Computed values

Sr3Pt8Ag (space group R3m) by r²SCAN -> plasma frequency 4.27 eV, r.m.s. Fermi speed 4.85 ×10⁵ m/s, electrical resistivity times electron MFP 14.4 ×10⁻¹⁶ Ω m², ħω_p,min 4.23 eV, highest plasma frequency ω_p in any direction 4.34 eV, product of bulk resistivity and mean free path (ρ_0λ) along the optimal axis 13.2 ×10⁻¹⁶ Ω m²
full-Heusler Co2MnSi by r²SCAN -> plasma frequency 4.86 eV, r.m.s. Fermi speed 6.00 ×10⁵ m/s, electrical resistivity times electron MFP 12.7 ×10⁻¹⁶ Ω m², transport spin polarization 100 %
LaAu2Sn3 (space group C2/m) by r²SCAN -> plasma frequency 2.87 eV, r.m.s. Fermi speed 5.15 ×10⁵ m/s, electrical resistivity times electron MFP 32.5 ×10⁻¹⁶ Ω m², ħω_p,min 2.39 eV, highest plasma frequency ω_p in any direction 3.10 eV, product of bulk resistivity and mean free path (ρ_0λ) along the optimal axis 28.4 ×10⁻¹⁶ Ω m²
WRh2Pt2 (space group C2/m) by r²SCAN -> plasma frequency 4.63 eV, r.m.s. Fermi speed 3.38 ×10⁵ m/s, electrical resistivity times electron MFP 8.39 ×10⁻¹⁶ Ω m², ħω_p,min 4.23 eV, highest plasma frequency ω_p in any direction 4.90 eV, product of bulk resistivity and mean free path (ρ_0λ) along the optimal axis 7.54 ×10⁻¹⁶ Ω m²
Y4CuSe3 (space group No. 65) by r²SCAN -> plasma frequency 2.81 eV, r.m.s. Fermi speed 3.39 ×10⁵ m/s, electrical resistivity times electron MFP 23.9 ×10⁻¹⁶ Ω m², ħω_p,min 2.58 eV, highest plasma frequency ω_p in any direction 3.00 eV, product of bulk resistivity and mean free path (ρ_0λ) along the optimal axis 22.0 ×10⁻¹⁶ Ω m²
La4GeP2S (space group No. 10) by r2SCAN+rVV10 -> plasma frequency 1.68 eV, r.m.s. Fermi speed 4.63 ×10⁵ m/s, electrical resistivity times electron MFP 83.7 ×10⁻¹⁶ Ω m², ħω_p,min 1.38 eV, highest plasma frequency ω_p in any direction 1.91 eV, product of bulk resistivity and mean free path (ρ_0λ) along the optimal axis 63.3 ×10⁻¹⁶ Ω m²
ZrTa4S8 (space group P63/mmc) by r²SCAN -> plasma frequency 0.49 eV, r.m.s. Fermi speed 1.59 ×10⁵ m/s, electrical resistivity times electron MFP 450 ×10⁻¹⁶ Ω m², ħω_p,min 0.49 eV, highest plasma frequency ω_p in any direction 0.51 eV, product of bulk resistivity and mean free path (ρ_0λ) along the optimal axis 391 ×10⁻¹⁶ Ω m²
Ti5Ni2Ge (space group No. 140) by r²SCAN -> plasma frequency 2.12 eV, r.m.s. Fermi speed 1.69 ×10⁵ m/s, electrical resistivity times electron MFP 20.1 ×10⁻¹⁶ Ω m², ħω_p,min 1.78 eV, highest plasma frequency ω_p in any direction 2.27 eV, product of bulk resistivity and mean free path (ρ_0λ) along the optimal axis 17.6 ×10⁻¹⁶ Ω m²